DFT-PBEsol gives Sn3Pb3C4Ge2 (Pmm2) (-2% axial strain in the [100] direction) a density of states N(E) averaged over approximately E_F ± 0.4 eV of 0.200 states/eV per atom, an energy difference ΔE with respect to the unstrained lattice of 3.235 meV per atom and a uniaxial stress σ (positive in tension) of -2.212 GPa.
DFT-r2SCAN gives InSnBi (P-43m) (in the AuSnBi lattice) (remark: doubtful) a density of states N(E) averaged over approximately E_F ± 0.4 eV of 0.486 states/eV per atom.
DFT (LDA) predicts that Pd8SbP2 (C2/m) (+1.5% (100) biaxial strain) has a density of states N(E) averaged over approximately E_F ± 0.4 eV of 0.416 states/eV per atom.
vdW-DF2 gives ordered Ba0.25Sr0.75AuPb (C2/m) a density of states N(E) averaged over approximately E_F ± 0.4 eV of 0.644 states/eV per atom.
DFT (LDA) predicts that ordered Ta1.5Nb0.5Ru (C2/m) has a density of states N(E) averaged over approximately E_F ± 0.4 eV of 0.829 states/eV per atom.
DFT-r2SCAN predicts that Sr2Y4Au4ZnAgIn6 (Imm2) has a density of states N(E) averaged over approximately E_F ± 0.4 eV of 0.377 states/eV per atom.
DFT-r2SCAN predicts that Hf2Co3Ge (P6_3/mmc) has a density of states N(E) averaged over approximately E_F ± 0.4 eV of 0.804 states/eV per atom.
DFT-r2SCAN predicts that Ba3Sr2CaPd3Ag3 (C2) (+1% (100) biaxial strain) has a density of states N(E) averaged over approximately E_F ± 0.4 eV of 0.484 states/eV per atom, an energy difference ΔE with respect to the unstrained lattice of 1.161 meV per atom and a mean in-plane stress (negative in compression) of 0.587 GPa.
mBEEF predicts that Sr2TiRuO6 (P4/mmm) (P4/mmm order with 67% unlike pairs) has a density of states N(E) averaged over approximately E_F ± 0.4 eV of 0.372 states/eV per atom.
DFT-r2SCAN gives NiCu10Al3 (P3m1) (at 16 GPa) (remark: doubtful) a density of states N(E) averaged over approximately E_F ± 0.4 eV of 0.356 states/eV per atom.
DFT-r2SCAN predicts that AgAu5In4Sb4 (P-1) (+1.5% (100) biaxial strain) has a density of states N(E) averaged over approximately E_F ± 0.4 eV of 0.372 states/eV per atom, an energy difference ΔE with respect to the unstrained lattice of 3.159 meV per atom and a mean in-plane stress (negative in compression) of 1.344 GPa.
HSE12s gives HfFe2Pd9 (P4/mmm) (-1% (110) biaxial strain) a density of states N(E) averaged over approximately E_F ± 0.4 eV of 0.298 states/eV per atom, a degree of spin polarisation around E_F of -18.57 % and a maximum local spin moment of 4.064 μB.
DFT-r2SCAN predicts that V4GaB (P4/mcc) has a density of states N(E) averaged over approximately E_F ± 0.4 eV of 0.624 states/eV per atom.
DFT-r2SCAN gives mu-Nb6Co7 (at 15 GPa) a density of states N(E) averaged over approximately E_F ± 0.4 eV of 1.038 states/eV per atom, a degree of spin polarisation around E_F of -13.22 % and a maximum local spin moment of 1.648 μB.
DFT-r2SCAN predicts that m-Nb12O29 (-1.6% (100) biaxial strain) has a density of states N(E) averaged over approximately E_F ± 0.4 eV of 0.178 states/eV per atom, an energy difference ΔE with respect to the unstrained lattice of 6.497 meV per atom and a mean in-plane stress (negative in compression) of -4.633 GPa.
DFT (LDA) predicts that ordered VSnS1.5Se2.5 (P3m1) (antiferromagnetic order between adjacent (10-10) planes) has a density of states N(E) averaged over approximately E_F ± 0.4 eV of 0.588 states/eV per atom and a maximum local spin moment of 1.101 μB.
DFT-r2SCAN predicts that LiZrCoSi (P4/nmm) has a density of states N(E) averaged over approximately E_F ± 0.4 eV of 0.324 states/eV per atom, a degree of spin polarisation around E_F of -11.40 %, a maximum local spin moment of 1.140 μB and a configurational energy (F-43m ordering taken as zero) of 209.8 meV per atom.
rVV10 gives W5SiN6 (P3m1) a density of states N(E) averaged over approximately E_F ± 0.4 eV of 0.502 states/eV per atom.
DFT (LDA) predicts that Hf2NbSnS8 (P2/m) (+1% axial strain in the [001] direction) has a density of states N(E) averaged over approximately E_F ± 0.4 eV of 0.273 states/eV per atom.
DFT-PBEsol gives Ba4Sr6PdPt (Pmmm) a density of states N(E) averaged over approximately E_F ± 0.4 eV of 1.024 states/eV per atom.
DFT-HSE06 gives WSn3S7Te (Pm) a density of states N(E) averaged over approximately E_F ± 0.4 eV of 0.135 states/eV per atom.
r²SCAN+rVV10 gives WSi2 (Pnma) (+1.6% biaxial strain in the (001) plane) a density of states N(E) averaged over approximately E_F ± 0.4 eV of 0.091 states/eV per atom.
DFT (LDA) gives HgInGa4Se8 (P-42m) (-1% biaxial strain in the (001) plane) (remark: doubtful: the average over energy may be far from the value at the Fermi level itself, and can even change the other way) a density of states N(E) averaged over approximately E_F ± 0.4 eV of 0.245 states/eV per atom.
DFT-PBEsol predicts that Co6Sn5Al (Cmmm) (+2.4% (010) biaxial strain) has a density of states N(E) averaged over approximately E_F ± 0.4 eV of 0.672 states/eV per atom, a degree of spin polarisation around E_F of -32.82 %, a maximum local spin moment of 0.664 μB, an energy difference ΔE with respect to the unstrained lattice of 6.475 meV per atom and a mean in-plane stress (negative in compression) of 3.130 GPa.
DFT-HSE06 predicts that Fe5In2Si (Fmmm) (in the Fe5Al2Si lattice) has a density of states N(E) averaged over approximately E_F ± 0.4 eV of 0.352 states/eV per atom, a degree of spin polarisation around E_F of -21.50 % and a maximum local spin moment of 2.902 μB.
DFT-PBEsol predicts that FeCu2 (P21/m) (remark: not the ground state) has a density of states N(E) averaged over approximately E_F ± 0.4 eV of 1.081 states/eV per atom and a maximum local spin moment of 2.453 μB.
DFT-r2SCAN gives In4Pd6SnPb (C2/m) (+1% biaxial strain parallel to (100), zero out-of-plane strain) a density of states N(E) averaged over approximately E_F ± 0.4 eV of 0.306 states/eV per atom, an energy difference ΔE with respect to the unstrained lattice of 2.692 meV per atom and a mean in-plane stress (negative in compression) of 2.279 GPa.
DFT-PBEsol predicts that CaAg2Se4 (I4_1/a) (at 1 GPa) has a density of states N(E) averaged over approximately E_F ± 0.4 eV of 0.311 states/eV per atom.
DFT-r2SCAN gives VGeO4 (Cmmm) a density of states N(E) averaged over approximately E_F ± 0.4 eV of 0.285 states/eV per atom, a degree of spin polarisation around E_F of 99.20 %, a maximum local spin moment of 0.903 μB and a configurational energy (I41md ordering taken as zero) of 19.93 meV per atom.
DFT-PBEsol predicts that ordered TiNiGe0.25Si0.75 (Pm) (-1% axial strain in the [100] direction) has a density of states N(E) averaged over approximately E_F ± 0.4 eV of 0.539 states/eV per atom, an energy difference ΔE with respect to the unstrained lattice of 0.969 meV per atom and a uniaxial stress σ (positive in tension) of -2.281 GPa.
TM predicts that Zr4TiTaN6 (Amm2) has a density of states N(E) averaged over approximately E_F ± 0.4 eV of 0.339 states/eV per atom.
MS1 gives CrIr2 (I4/mmm) (in the CrPt2 lattice) a density of states N(E) averaged over approximately E_F ± 0.4 eV of 0.880 states/eV per atom and a maximum local spin moment of 2.137 μB.